Within PET-MAD-S 1.6 (machine-learned potential), the (001) surface of Sc4CSn2 (I4/mmm) (14.8 Å film) is found to have a surface energy of 0.78 J/m2.
The (11-20) surface of MgCd3S3Se (P3m1, trigonal) (6.2 Å thick layer) was studied in HSE, where its mean distance to the nearest neighbour equals 2.474 Å, its distance between the film's outermost nuclei equals 4.705 Å and its shortest distance between two atoms equals 2.376 Å.
Within HSE, the (001) surface of Zr2Pd2Au (Cmcm) (4.9 Å film) (remark: doubtful: it includes the strain energy of another functional's geometry) is found to have a surface energy of 1.49 J/m2.
Within DD-RSH-CAM, K_Ba in NaBa3RuO6 (R-3c, rhombohedral) (substituted fraction x = 1/12) (remark: not the ground state) is found to have a calculated widest gap near the Fermi level of 2.601 eV, a calculated gap between filled and empty levels of 0.378 eV, a net spin moment of the cell of 11 μB and a largest spin moment on one atom of 1.996 μB.
The (10-10) surface of In2S (P31m, trigonal) (17.1 Å thick layer) was studied in HSE, where its calculated smallest direct gap equals 0.447 eV.
Within rev-vdW-DF2, I substituting for Te (site 4 of 5) in HfSeTe (Cm) (1 in 10) is found to have a density of states within about 0.4 eV of the Fermi level of 0.274 states/eV per atom.
Within HISS, Au2Al (Cmc21, orthorhombic) is found to have a density of states within about 0.2 eV of the Fermi level of 0.218 states/eV per atom.
The (010) surface of NiCu5 (Amm2) (5.0 Å film) was studied in EAM (force field), where its surface energy equals 2.32 J/m2.
A neutral Ta vacancy in TaW5Mo2 (I4/mmm) (32-atom cell, from the pure elements) was studied in GGA-PBEsol, where its formation energy equals 4.42 eV.
The (100) surface of K2Sn3Te5 (C2/m, monoclinic) (13.6 Å thick layer) was studied in PBEsol+D3(BJ), where its electron affinity equals 3.35 eV.
The (10-11) surface of Y4SeS2 (R-3m, rhombohedral) (6.6 Å thick layer) was studied in r²SCAN+D3(BJ), where its density of states within about 0.2 eV of the Fermi level equals 0.861 states/eV per atom.
Ba2Sb2As3P (P1, triclinic) was studied in MACE-MPA-0 (machine-learned potential), where its transverse speed of sound in a polycrystal equals 1.668 km/s and its elastic Debye temperature equals 177.7 K.